Calculated properties

According to rev-vdW-DF2//r2SCAN+rVV10, the reaction Ru(tmm)(CO)3 → Ru(tmm)(CO)2* + CO* (Ru(tmm)(CO)3 = tricarbonyl(trimethylenemethane)ruthenium) at a full inhibitor layer of butanal (bound by butanal → C4H7O* + ½ H2; 4.0 per nm²), less one molecule per cell, on bare W(110) slab (1.48 nm² periodic slab model) (remark: not checked against measurements; the inhibitors move aside, over an unknown barrier; the top may be a constrained point on the way into the layer; the top may be too high) has an E_TS − E(separated reactants) of 0.56 eV.

At the rev-vdW-DF2//r2SCAN+rVV10 level, the reaction MoO2Cl2 → MoO2Cl2* (between the inhibitors) at a full inhibitor layer of 2,2,6,6-tetramethyl-3,5-heptanedione (enol) (bound by Hthd → C11H19O2* + ½ H2; 1.7 per nm²) on clean TiN(100) surface (1.78 nm² periodic slab model) (remark: not checked against measurements; its electronic state is in doubt; the adsorbed precursor is ionized, so this holds only at about one per cell; the top may be a constrained point on the way into the layer) shows a barrier height measured from the adsorbed state of 0.24 eV.